Computed values

Formula & Space group & Functional & Enthalpy of formation [eV/atom] \\
\hline
In$_{5}$GeSb$_{3}$Te & P1, #1 & r2SCAN+rVV10 & -0.2 \\
Ag$_{2}$SrGeS$_{4}$ & I$\bar{4}$2m, #121 & DFT (r2SCAN) & -0.9 \\
Li2IrGa & F-43m & DFT (r2SCAN) & -0.4 \\
BiInS2 & Pmc21 & r2SCAN+rVV10 & -0.4 \\
ZrCu$_{2}$Se$_{3}$ & C2/m, #12 & r2SCAN+rVV10 & -0.9 \\
chalcopyrite MgSnAs2 & I-42d & DFT (r2SCAN) & -0.4 \\
AuLa$_{3}$O & Pnma, #62 & DFT (r2SCAN) & -1.6 \\
Ni$_{4}$Fe$_{5}$ & I4/mmm, #139 & DFT (r2SCAN) & -0.1 \\
Mn4Co3Ni3Si2 & P-6m2 & DFT (r2SCAN) & -0.3 \\
AlGaN$_{2}$ & Pna2$_{1}$, #33 & r2SCAN+rVV10 & -1.2 \\
GaIrLa$_{2}$ & P2$_{1}$/m, #11 & DFT (r2SCAN) & -0.7 \\
Cd$_{5}$Se$_{4}$S & P3m1, #156 & r2SCAN+rVV10 & -0.7 \\